## gas-phase reaction GeMe3(iPr-amd) → GeMe3 + iPr-amd, iPr-amd: N,N'-diisopropylacetamidinato
a collision-limit estimate on ωB97M-V//PBE0-D3(BJ) results
remark: not checked against measurements
log10 of the upper limit to the high-pressure-limit rate constant (s⁻¹) at 200 °C: -14.4
log10 of the upper limit to the high-pressure-limit rate constant (s⁻¹) at 300 °C: -8.2
log10 of the upper limit to the high-pressure-limit rate constant (s⁻¹) at 400 °C: -3.9

## sinoite (Si2ON2), B on the O site, chemical potentials referenced to the elemental phases
DFT-HSE06 results
remark: not checked against measurements
defect formation energy at the valence band maximum (q = -2): 17.81 eV

## amorphous Al2O3 with a surface OH density of 7.2 nm⁻², O atom (bonded to C, and to Al of the surface) of intact adsorbed MeCHO, at a coverage of 0.90/nm²
r2SCAN ΔSCF on r2SCAN+rVV10 geometries results
remark: not checked against measurements; one small patch, and a learned potential made the glass; the surface is metastable, as it has a lower form; at best metastable, as a reacted form is lower; less sure, as electrons probably drifted into a level that the hole pulls down
core-level O 1s binding-energy shift (relative to O bonded to C in gaseous MeCHO): 0.40 eV
final-state (screening) part of the O 1s shift (relative to O bonded to C in gaseous MeCHO): -1.42 eV

## pristine Ru(0001), surface Ru atom (bonded to H and 9 Ru, and to C of the adsorbate; level with the adsorbate-free surface's top heavy atom; one of 3 alike) beside reacted (benzene)(1,3-cyclohexadiene)ruthenium (split into C12H13Ru (on Ru) and H (on Ru)), at a coverage of 0.99/nm²
r2SCAN+rVV10 results
remark: other products may be lower
internuclear distance of the ruthenium-hydrogen bond: 1.95 angstrom
minimum Ru–Ru bond length: 2.57 angstrom
largest bond length d(Ru–Ru): 2.79 angstrom
substrate–adsorbate bond distance d(Ru–C): 2.36 angstrom

## 4H-polytype SiC, (000-1) surface with bilayer steps, remaining dangling bonds terminated by H, reaction Si2H6(g) → SiH3* + SiH3* (dissociative adsorption; SiH3 goes to the C atom and SiH3 to the Si atom) at an atom of a step's edge and a top atom bonded to it (bare Si and bare C), A = 2.62 nm² per surface cell
transition-state theory on r2SCAN+rVV10 results
remark: this method missed its lab check on barriers
lg(r/s⁻¹) per free surface site, gas → TS, 1 Torr, 1100 °C: 2.9
lg(r/s⁻¹) per free surface site, gas → TS, 1 Torr, 1350 °C: 2.7
lg(r/s⁻¹) per free surface site, gas → TS, 1 Torr, 1600 °C: 2.6

## TiN(001)/amorphous HfO2/TiN(001), O atom (bonded to 3 Hf at 2.07 to 2.18 Å; 4.1 Å into the amorphous HfO2 from the electrode's outer plane) in a stack
r2SCAN ΔSCF results
remark: atoms' shifts narrowly missed their lab check; one small model of the interface; the stack has a lower, rebuilt form; the shift's zero is unsure by a few tenths of an eV
O 1s core-level shift with respect to the mean binding energy in a-HfO2 3–5.5 Å from the metal: -0.21 eV

## anatase TiO2 in I41/amd, Ru at an interstitial site
DD-RSH-CAM results
remark: a lower state may be missing; less sure for a partly filled d or f shell; the guest may have taken a host atom's site; this method missed its lab check
(+5/+4) charge transition level above the VBM: 2.07 eV
(+5/+4) charge transition level below the CBM: 2.59 eV
(+4/+3) charge transition level above the VBM: 2.67 eV
(+4/+3) charge transition level below the CBM: 1.99 eV

## gaseous ZnCl2(thf)⁺, doublet, cation of: dichloro(tetrahydrofuran)zinc
ωB97X-D3(BJ) results
zero point energy (ZPE): 3.321 eV

## amorphous GaZnO_x (Ga/Zn = 1/5), Zn atom (bonded to 4 O; 3.17 Å from the defect) at interstitial H (charge +1; as a hydroxyl; nearest metals Zn at 2.3 Å, Zn at 2.4 Å, Zn at 2.5 Å, Zn at 2.7 Å and Zn at 3.0 Å)
HSE06 on r2SCAN geometries results
remark: such values missed their lab check; a learned potential made the glass; the sign means little, as η is near 1
⁶⁷Zn C_Q: 23.6 MHz

## the gas-phase reaction ZnHBr → Zn + HBr
PBE0-D3(BJ) results
remark: not checked against measurements
ΔH^‡(298 K), single step: 260.2 kJ/mol
single-step entropy of activation, ΔS‡, at 298 K and 1 bar: 20 J/(mol K)

## Al(CH3CH(CH2)CH3)2(CH3O) adsorbed on Al-terminated Al3Ta(110)
detailed balance with unit sticking on r2SCAN+rVV10//rev-vdW-DF2 results
remark: the same calculation in rev-vdW-DF2 missed its lab check on binding energies; a bond is so stretched that an adsorbate may be little more than its pieces; some starts fell apart, so it may be short-lived
log₁₀ of the desorption rate coefficient in s⁻¹ at 200 °C: -7.4
log₁₀ of the desorption rate coefficient in s⁻¹ at 300 °C: -2.8
log₁₀ of the desorption rate coefficient in s⁻¹ at 400 °C: 0.4

## CH3_ad → CH2_ad + H_ad on δ-Ni2Si (100) (Ni-terminated, axes b < a < c)
harmonic transition-state theory on rev-vdW-DF2 results
remark: this method missed its lab check on barriers; the saddle has no imaginary mode on a rigid slab
log10 of the forward rate constant in s⁻¹ at 200 °C: 6.5
log10 of the forward rate constant in s⁻¹ at 300 °C: 7.7
log10 of the forward rate constant in s⁻¹ at 400 °C: 8.5
log10 of the reverse reaction rate per site in s⁻¹ at unit coverages and 300 °C: 10.8

## wz-AlN with a cation-site Sc concentration of 37.5%, zero stress, one Al30Sc18N48 special quasirandom structure (SQS), single-domain
DFT-PBEsol results
elastic constant C11: 289 GPa
elastic constant C12: 149 GPa
elastic constant C13: 136 GPa
elastic constant C33: 167 GPa
elastic constant C44: 97 GPa

## polar o-Hf0.5Zr0.5O2 with 6.25% of the cations replaced by Ge, unstressed, one Hf15Zr15Ge2O64 special quasi-random structure, single-domain, long axis labelled 1, positive 3 along the polarization relative to the fluorite parent phase
DFT-r2SCAN results
remark: not checked against measurements
piezoelectric strain coefficient d33,f of a laterally clamped film, along c: -4.55 pm/V

## clean (111) surface of germanium in its 2×2 adatom reconstruction, reaction SiHCl3(g) → SiHCl2* + Cl* (dissociative adsorption; SiHCl2 goes to the Ge adatom and Cl to the Ge rest atom) at an adatom and the nearest rest atom (bare Ge and bare Ge), A = 1.66 nm² per surface cell
r2SCAN+rVV10 results
new Si-Ge bond length in the product: 2.39 angstrom
new Cl-Ge bond length in the product: 2.20 angstrom

## amorphous InGaO_x (In/Ga = 1/1), In atom (bonded to 5 O; to 6 O without the defect; 2.58 Å from the defect) at an O vacancy (charge +2; the missing O was bonded to 3 In and 1 Ga; nearest metals In at 2.2 Å, Ga at 2.3 Å, In at 2.5 Å, In at 2.6 Å and Ga at 3.8 Å)
LAK on r2SCAN geometries results
remark: such values missed their lab check, which had only other elements; a learned potential made the glass
¹¹⁵In quadrupolar coupling constant C_Q: 262 MHz

## bare W(110) surface, reaction [C2H3O2]* + Mo(PhEt)2 → [C2H3O2]Mo(PhEt)* + PhEt (Mo(PhEt)2 = bis(ethylbenzene)molybdenum) at a full inhibitor layer of acetic acid (bound by AcOH → C2H3O2* + ½ H2; 7.4 per nm²), less one molecule per cell,, in-plane cell area 1.48 nm², pressure of the gas 10 Pa
transition-state theory on rev-vdW-DF2//r2SCAN+rVV10 results
remark: not checked against measurements; from a constrained structure, not a true saddle; the top may be a constrained point on the way into the layer; the true top may be higher; with estimated vibrations
log10 of the net turnover frequency in s⁻¹ at 150 °C, neglecting competing reactions: -36.2
log10 of the net turnover frequency in s⁻¹ at 250 °C, neglecting competing reactions: -29.8
log10 of the net turnover frequency in s⁻¹ at 350 °C, neglecting competing reactions: -25.5

## bare (100) face of Si0.5Ge0.5 reconstructed into a p(2×2) pattern of tilted dimers, one impact of a neutral 25 eV Ar atom, incident along the normal, aimed at a point 0.1 Å from the highest Si atom, on a line that passes 0.10 Å from Si 0.9 Å below the top and 1.97 Å from Ge 3.1 Å below the top, slab at 0 K
r2SCAN molecular dynamics results
remark: one trajectory, not a mean
max. Ar depth relative to the highest host atom (positive below, negative above): -0.08 angstrom
minimum projectile–Ge distance along the trajectory: 2.48 angstrom
minimum projectile–Si distance along the trajectory: 1.51 angstrom
maximum E_recoil over all Si atoms of the slab: 17.65 eV
maximum E_recoil over all Ge atoms of the slab: 9.06 eV

## single gas-phase pair of neutral Al and Sn atoms, positive sign corresponds to δ+ on Sn, lowest electronic state obtained
scalar-relativistic r2SCAN results
dipole moment with the atoms 0.2 Å apart: -1.28 D
dipole moment with the atoms 0.25 Å apart: -2.23 D
dipole moment with the atoms 0.3 Å apart: -0.88 D
dipole moment with the atoms 0.35 Å apart: -0.61 D
dipole moment with the atoms 0.45 Å apart: -1.82 D
dipole moment with the atoms 0.5 Å apart: -1.31 D

## ZrSi2 in Cmcm, off-center W on Si's site, Si 4c site with nearest-neighbor Si at 2.39 Å
DFT-r2SCAN results
remark: not checked against measurements
ΔEf relative to the most stable W site (Zr-rich limit set by E_f = 0 for a native defect): 0.00 eV
ΔEf relative to the most stable W site (Si-rich limit set by E_f = 0 for a native defect): 3.81 eV
formation energy relative to the most stable W site, at the midpoint of the chemical potential range: 1.46 eV

## elementary step Si2H6* → SiH3SiH2* + H* on (CH3)3CN-covered Mo(110) with 2.9 preadsorbed (CH3)3CN per nm², in-plane cell area 1.75 nm²
harmonic transition-state theory on optB88-vdW//rev-vdW-DF2 results
remark: the same calculation in rev-vdW-DF2 missed its lab check on clean surfaces' barriers; it may split as it lands; the saddle is mainly another motion than the bond's breaking
log10 of the forward rate constant in s⁻¹ at 200 °C: 8.7
log10 of the forward rate constant in s⁻¹ at 300 °C: 9.2
log10 of the forward rate constant in s⁻¹ at 400 °C: 9.5

## gaseous PtHF5
PBE0-D3(BJ)//ωB97X-D3(BJ) results
remark: the singlet is spin-contaminated, so the true gap may be twice this; a species has a lower, rearranged form; strong spin-orbit coupling is left out
S–T gap (E_singlet − E_triplet): 31.5 kJ/mol

## amorphous InGaZnO4 quenched at 3 K/ps, Zn atom (bonded to 5 O and 1 H; to 5 O without the defect; 1.82 Å from the defect) at interstitial H (charge -1; as H on metal; nearest metals Zn at 1.6 Å, Zn at 1.8 Å, Ga at 3.0 Å, Zn at 3.4 Å and Zn at 3.4 Å)
DFT-r2SCAN results
remark: such values missed their lab check; a learned potential made the glass; usually not the lowest form at this charge; includes a lasting rearrangement of the glass
⁶⁷Zn C_Q: 11.3 MHz
EFG asymmetry parameter η: 0.56

## clean molybdenum (110) versus OH-terminated amorphous SiO2 (4.1 OH/nm²), initial uptake of MoCl5 after the inhibitor pyrrole (100 Pa; a layer with a one-molecule gap in each cell wherever it stays), at 10 Pa precursor
transition-state theory on rev-vdW-DF2//r2SCAN+rVV10 (no better than guessing on published processes) results
remark: this method missed its lab check on sticking probabilities; first steps on ideal surfaces, not a film's selectivity; one patch of a glass that a learned potential made; the limits are for a further step that takes 1 s or no time; the slab has a lower form; this approach missed its lab check on selectivity; uptake on Mo(110) is rough; uptake on SiO2 is rough
lower bound on log10 of the ratio of uptake rates, Mo(110) to SiO2, at 550 °C: 1.6
upper bound of log_10(r_Mo(110)/r_SiO2), r = uptake rate, at 550 °C: 2.8